Simulation summary

formula, symmetry, functional, remark, result
Zn3S2Se, Cmc21, DFT (PBEsol), without LO-TO splitting, highest optical phonon frequency at Γ 327 cm⁻¹
CuPtMo2, #25, DFT (PBEsol), -, electronic DOS in a window of about ±0.2 eV centered on the Fermi energy 0.591 states/eV per atom; average band velocity magnitude at E_F 3.723 10⁵ m/s; VRH shear modulus G 85.28 GPa; Hill-averaged Young's modulus 231.1 GPa; intraband plasma frequency ω_p (isotropic average) 4.587 eV; direction-averaged ρλ 11.81 10⁻¹⁶ Ω m²